LiBaGdS3 (Cmcm)
functional: r2SCAN shifted to the HSE06 gap
long-wavelength index of refraction: 2.27
ε_inf: 5.13
index of refraction at 589 nm: 2.38
long-wavelength birefringence: 0.063
birefringence at a wavelength of 589 nm: 0.080
Abbe value: 15

ScIr2PdB (P4/mmm)
functional: r2SCAN meta-GGA
imaginary part of the interband dielectric function at 3 eV: 22
imaginary part of the interband dielectric function at 5 eV: 9.3

Ba2Mg6Ga3 (P-62m)
functional: r2SCAN meta-GGA
Bader partial charge averaged over Ba sites: 1.17 e
Bader partial charge averaged over Mg sites: 0.95 e
Bader partial charge averaged over Ga sites: -2.67 e

Y2RhCuGa4 (Amm2)
functional: r2SCAN meta-GGA
second-order elastic constant C11: 164 GPa
second-order elastic constant C12: 101 GPa
second-order elastic constant C13: 46.4 GPa
second-order elastic constant C22: 178 GPa
second-order elastic constant C23: 77.3 GPa
second-order elastic constant C33: 155 GPa

CaLaCuGe3 (Fmmm)
functional: r2SCAN meta-GGA
ρλ figure of merit along the worst transport axis: 47.9 ×10⁻¹⁶ Ω m²

Sr3Pt4Ga7 (C2/m)
functional: r2SCAN meta-GGA
ρλ figure of merit along the worst transport axis: 39.4 ×10⁻¹⁶ Ω m²

BaMgCrF7 (P21/c)
functional: r2SCAN+U
electron density-of-states effective mass: 10 mₑ
effective density of states at the conduction band edge at room temperature: 8.2e+20 per cm³
energy of the next same-spin conduction band above the lowest conduction band: 0.00 eV
separation between E_c↑ and E_c↓: 0.91 eV
valence-band density-of-states effective mass: 27 mₑ
VB effective density of states at room temperature: 3.4e+21 per cm³

C7H12Cl3NO4S (P-1)
functional: r2SCAN+rVV10 shifted to the HSE06 gap
long-wavelength index of refraction: 1.67
ε_inf: 2.79
index of refraction at 589 nm: 1.69
long-wavelength birefringence: 0.089
birefringence at a wavelength of 589 nm: 0.098
Abbe value: 41